Computed values

alpha-titanium silicon carbide was studied in the RPA on formation and cohesion (on r2SCAN's orbitals) (remark: from hcp Ti), where its random-phase-approximation (RPA) formation energy equals -0.859 eV/atom.
LaFe2H6 (space group P6/mmm) was studied in the RPA on formation and cohesion (on r2SCAN's orbitals), where its random-phase-approximation (RPA) formation energy equals -0.25 eV/atom.